Calculated properties

freestanding Hf$_{0.5}$Zr$_{0.5}$O$_{2}$ membrane with (101) faces and 6 cation layers, derived from the tetragonal P42/nmc polymorph, indexed on a 3.6 × 3.6 × 5.2 Å cell, Hf and Zr in alternate planes, bare, doped with 1 Ti for Hf per 45 Å² cell, dopants in the second cation layer
functional: PBEsol on r²SCAN+rVV10 geometries
remark: not checked against measurements
solution energy (taking up rutile TiO2 and giving off monoclinic HfO2): 0.046 eV per Ti
change on doping in the vacuum-level step (face near the dopants minus far face): 0.05 eV

freestanding HfO$_{2}$ membrane with (101) faces and 6 cation layers, derived from the tetragonal P42/nmc polymorph, indexed on a 3.6 × 3.6 × 5.2 Å cell, bare, doped with 1 Ti for Hf per 45 Å² cell, dopants in the outermost cation layer
functional: LDA on r²SCAN+rVV10 geometries
remark: not checked against measurements; includes the doped film's leaving its phase
solution energy (taking up rutile TiO2 and giving off monoclinic HfO2): -0.303 eV per Ti
change on doping in the vacuum-level step (face near the dopants minus far face): 2.18 eV